First-principles data

Formula & Symmetry & Case & Functional & Remark & Result & experimental value \\
\hline
Pt4AgTiCu4 & Pmmm & at 20 GPa & PET-OMat-S (machine-learned potential) & - & lowest zone-centre optic mode frequency (negative when imaginary) 46.82 cm⁻¹ & - \\
Hf3ZrN2S2 & P3m1 & - & MACE-MPA-0 (machine-learned potential) & - & average volume per atom 15 Å³ per atom & - \\
CaMg2PAs & P3m1 & - & DFT-PBEsol & - & static k value 15 & - \\
PtZrBa2O6 & Fm-3m & - & M05 & - & computed direct band gap 4.715 eV & - \\
Rh5Ti & Cmmm & -2% uniaxial strain along [001] & DFT (r2SCAN) & - & a-axis length 3.833 Å; b 11.56 Å; c lattice constant 3.738 Å; mass per unit volume 11.27 g/cm^3; average nearest-neighbour interatomic distance 2.672 Å; d_min(Ti–first shell) 2.677 Å & - \\
ordered In0.2Al0.4Ga0.4P0.2As0.8 & Cm & - & vdW-DF-C09 & doubtful: it includes the strain energy of another functional's geometry & mixing energy relative to InAl4PAs4 and InGa4PAs4 in the Cm structure 0.847 meV atom⁻¹ & - \\
ZnPtCoTa & I-4m2 & - & hybrid DFT (HSE06) & - & average volume per atom 14 Å³ per atom & - \\
SrB2O4 & Cccm & - & DFT (r2SCAN) & - & static k value 8 & - \\
NbTi5C3N3 & P3m1 & - & r2SCAN+SOC & - & electronic density of states near the Fermi level (within about 0.4 eV) 0.328 states/eV per atom & - \\
Pt3TaMg2 & P4/mmm & - & MACE-MPA-0 (machine-learned potential) & - & VRH shear modulus G 71.49 GPa; Hill Young's modulus E_H 185.1 GPa; stiffness matrix element C11 247.6 GPa; stiffness matrix element C12 88.79 GPa; stiffness matrix element C13 118.0 GPa; stiffness matrix element C33 209.2 GPa & - \\
MgLaY & I4mm & +3.38% shear strain between [110] and [001] & DFT (LDA) & - & electronic density of states near the Fermi level (within about 0.4 eV) 1.184 states/eV per atom & - \\
In4Rh3 & Cmmm & - & DFT-PBEsol & - & incompressibility 143 GPa & - \\
Cu3Sn & P63/mmc & +2% biaxial strain in the (0001) plane, other dimensions held & DFT (LDA) & - & computed VBM–CBM gap 0.0 eV & unstrained Cu3Sn (phase not stated): band gap 0 eV (a metal, no gap) \\
ZrV2S5Te & P3m1 & on the lattice of V2MoS5Te & PBEsol+DMFT & - & maximum PM-phase persistent d-shell moment 0.643 Bohr magnetons; largest instantaneous d-shell moment m_inst 1.910 Bohr magnetons; quasiparticle mass enhancement 1.538 & - \\
ordered AlP0.5Sb0.5 & C2/m & - & DFT (r2SCAN) & - & computed VBM–CBM gap 0.0 eV & - \\
SnCuLa3Se7 & P6_3 & +1.2% biaxial strain in the (0001) plane & hybrid DFT (HSE06) & - & computed direct band gap 2.368 eV & - \\
RuMn & R-3m & - & DFT (r2SCAN) & not the ground state; doubtful & average volume per atom 12 Å³ per atom & - \\
Pd5AgTa4 & Cmmm & - & PET-OMat-S (machine-learned potential) & - & average volume per atom 16 Å³ per atom & - \\
ordered GaP0.4As0.6 & I-4m2 & - & DFT (r2SCAN) & - & average volume per atom 22 Å³ per atom & - \\
Nb3Se2Te4 & P3m1 & at 2 GPa & hybrid DFT (HSE06) & - & electronic density of states near the Fermi level (within about 0.2 eV) 0.799 states/eV per atom & - \\
ordered NaCaAs0.5P0.5 & P-4m2 & - & DFT (LDA) & - & average electron effective mass 0.24 m_0 & - \\
IrRuMgGe & F-43m & - & DFT (r2SCAN) & - & ΔE_f -0.3 eV atom⁻¹ & - \\
MgAcGeBr & R-3m & - & HSE06+D3(BJ) & - & computed direct band gap 1.530 eV & - \\
CdHg4SeTe4 & R3m & +4.5% biaxial strain in the (11-20) plane & Stillinger-Weber (force field) & - & strain energy per atom 27.16 meV atom⁻¹; average in-plane stress (tensile positive) 2.837 GPa & - \\